formula	symmetry	system	method	E − E(P63mc, form 1) [meV atom⁻¹]
wurtzite ZnSe	P63mc	started as wurtzite	SevenNet-l3i5 (machine-learned potential)	7.12